Computed values

| crystal | space group | case | method | remark | result |
|---|---|---|---|---|---|
| cobalt monosilicide (CoSi) | P213, #198 | freestanding 0.66-nm-thick (100)-oriented thin film, 12 at. layers, each face Co/Si-term. and cut 0.87 Å above next Co/Si layer, ordered H(ads) on top face, 5.2 at./nm², T = 300 K, I ∥ lower-conductance in-plane <100> | RPBE on rescaled r2SCAN geometries | not checked against measurements | width-normalised ballistic conductance for a chemical potential shift of -0.2 eV 2.04 G₀/nm; width-normalised ballistic conductance for a chemical potential shift of -0.1 eV 2.15 G₀/nm; width-normalised ballistic conductance for a chemical potential shift of +0.1 eV 3.31 G₀/nm; width-normalised ballistic conductance for a chemical potential shift of +0.2 eV 3.28 G₀/nm |
| a free-standing (100) film of 2 cation layers cut from rutile (P42/mnm) SnO2 | - | bare | HSE06 on r2SCAN+rVV10 geometries | not checked against measurements | surface formation energy (mean of both faces) 1.3 J/m²; energy relative to bulk rutile (P42/mnm) 1247.0 meV per cation; size of the vacuum-level shift from one face to the other 0.00 eV |
| CuAl2 | I4/mcm | N migration by the interstitial mechanism, in the fastest direction, along [001] | r2SCAN+rVV10 + harmonic transition-state theory on rescaled r2SCAN geometries and vibrations | not checked against measurements | base-10 logarithm of the diffusivity D (m²/s) at 100 °C -29.6; base-10 logarithm of the diffusivity D (m²/s) at 400 °C -19.0; base-10 logarithm of the diffusivity D (m²/s) at 800 °C -14.0; effective activation energy of diffusivity, −kB d(ln D)/d(1/T), at 400 °C 1.77 eV; log10 of the diffusion pre-exponential factor D0 (m²/s) at 400 °C -5.7 |
| Os2Al3-type Ru2Al3 68° (1 -3 10)/(1 -1 -6) asymmetric GB | - | - | r2SCAN | a lower structure may exist | interfacial excess volume per unit area 0.32 Å; d_min(Al-Al) 2.38 Å; minimum Al-Ru distance 2.32 Å; d_min(Ru-Ru) 2.58 Å |
| reaction InCl2(OSiH3)(g) + e⁻ → InCl(OSiH3)⁺(g) + Cl(g) + 2e⁻ | - | - | CCSD(T)//ωB97X-D3(BJ) | not checked against measurements | 0 K thermochemical threshold energy 11.61 eV |
| hydroxylated monoclinic ZrO2(-111), with 4.5 bridging OH per nm² | - | reaction [C2H3O2]* + Ru(tmm)(CO)3 → [C2H3O2]Ru(tmm)(CO)2* + CO (Ru(tmm)(CO)3 = tricarbonyl(trimethylenemethane)ruthenium) at a full inhibitor layer of acetic acid (bound by AcOH + OH* → C2H3O2* + H2O; 4.5 per nm²), less one molecule per cell,, 1.33 nm² cell, gas at 10 Pa | transition-state theory on HSE06-D3(BJ)//r2SCAN+rVV10 | not checked against measurements; an unconfirmed saddle; with estimated vibrations | log10[k(250 °C)/s⁻¹] for the adsorbed precursor state reacting -7.0 |
| TiO2 in the rutile structure with Ti partially replaced by Sr and Ta (1 and 2, respectively, in 8 formula units) | - | energetically preferred among the configurations studied, no residual stress, space group No. 8 (Cm), a ≤ b (ideal rutile host axes), monodomain at 0 K with strain held fixed | PBEsol | the same calculation in r2SCAN+rVV10 missed its lab check; the cell is polar, so this may be a frozen ferroelectric's response; undoped rutile TiO2 comes out much too soft | ⟨εs⟩ 33.4; static dielectric constant along a 32.7; static κ along the b axis 32.7; static relative permittivity along the c axis 34.9 |
| non-crystalline In–Ga–Zn oxide with [In]:[Ga]:[Zn] = 3:1:2 | - | In atom (neighbours O at 2.07, 2.09, 2.11, 2.18 and 2.21 Å; nearest metal In at 3.17 Å; 2.94 Å from the defect) at interstitial H (charge +1; as a hydroxyl; nearest metals Zn at 2.2 Å, Ga at 2.5 Å, In at 2.6 Å, In at 2.9 Å and In at 2.9 Å) | HSE06 on r2SCAN geometries | such values missed their lab check, which had only other elements; a learned potential made the glass | ¹¹⁵In quadrupole coupling C_Q (eQV_zz/h) 282 MHz; electric field gradient asymmetry parameter 0.43 |
| polar orthorhombic (Pca21) ZrO2 with Y on 3.12% of the cation sites and Ta on 3.12% of the cation sites | - | stress-free, one quasi-random Zr30YTaO64 cell, uniform polarization reversal with oxygen crossing the cation planes, through Pbcm | LDA | the same calculation in r2SCAN+rVV10 missed its lab check; real films switch at far lower fields | intrinsic switching field from the maximum slope of the energy path, forward 14.6 MV/cm; Ec,int from the path's maximum slope, backward direction 14.9 MV/cm |
| a free-standing (0001) film of 6 cation layers cut from wurtzite (P63mc) AlN | - | 2×2 cell, with 2 × (Cl⁻ added on the positive face and H⁺ added on the negative face) per 33 Å² cell | r2SCAN+rVV10 | not checked against measurements | effective coordination number in cation layer 1, counted from the positively polarized surface 3.7; effective coordination number in cation layer 2, counted from the positively polarized surface 3.8; effective coordination number in cation layer 3, counted from the positively polarized surface 3.9; effective coordination number in cation layer 4, counted from the positively polarized surface 3.9; effective coordination number in cation layer 5, counted from the positively polarized surface 3.9; effective coordination number in cation layer 6, counted from the positively polarized surface 3.8 |
| Ru self-diffusion along the (10-11)[1-210] symmetric tilt grain boundary in hcp Ru | - | - | PBEsol | the same calculation in r2SCAN missed its lab check | Arrhenius activation energy for diffusion along [1-210], including any point-defect formation term 3.69 eV; Arrhenius activation energy for diffusion along [10-1-2], including any point-defect formation term 4.63 eV |
| CH3CHCH2 adsorbed on CoSi2(110) exposing both Co and Si atoms | - | - | r2SCAN+rVV10//rev-vdW-DF2 | the same calculation in rev-vdW-DF2 missed its lab check | binding energy to the surface (negative if bound) -1.53 eV; formation energy referenced to gas-phase CH4 and H2 1.64 eV |